First-principles data

hydroxylated α-cristobalite SiO2(101) with 4.9 single silanols per nm², reaction O-BiCl2* + Sb(SiMe3)3 → O-BiCl(Sb(SiMe3)2)* + SiMe3Cl (ligand swap with a co-reactant; following O-H* + BiCl3 → O-BiCl2* + HCl; the grafted Bi is bonded to one O of the surface), A = 1.63 nm² per surface cell by transition-state theory on r²SCAN+rVV10 (remark: not checked against measurements) -> common logarithm of the rate constant in s⁻¹ for the adsorbed reactant to cross the barrier at 100 °C -0.4, common logarithm of the rate constant in s⁻¹ for the adsorbed reactant to cross the barrier at 200 °C 2.3, common logarithm of the rate constant in s⁻¹ for the adsorbed reactant to cross the barrier at 300 °C 4.0, common logarithm of the rate constant in s⁻¹ for the adsorbed reactant to cross the barrier at 400 °C 5.2
Si(100)-(2×1), with one H on each dimer atom, etch step (*Si)2(*SiH)SiH + HCl(g) → (*Si)2SiHCl + *SiH2 (HCl breaking the Si-Si dimer bond; biaxially strained by +2%), 1.23 nm² cell by transition-state theory on HSE06-D3(BJ)//r²SCAN+rVV10 with a CCSD(T) cluster correction (remark: r2SCAN+rVV10 missed its lab check on barriers) -> log10 of the rate constant in s⁻¹ for passage from the adsorbed state through the TS at 25 °C -15.3, log10 of the rate constant in s⁻¹ for passage from the adsorbed state through the TS at 250 °C -3.6